Computed values

We ran r²SCAN on cubic perovskite barium zirconate (under uniaxial strain of +2% in the [001] direction) and found that its softest optical mode frequency at q = 0 (negative if unstable) is 76.96 1/cm, its relative permittivity εr (electronic contribution, averaged over directions) is 4.482, its mean long-wavelength refractive index is 2.117 and its birefringence Δn (ne − no) is -0.009. Measurements on unstrained BaZrO3 (Pm-3m) find an electronic permittivity of 4.
We ran r2SCAN+D3(BJ) on MoReSSe3 (P3m1) and found that its softest optical mode frequency at q = 0 (negative if unstable) is 27.48 1/cm.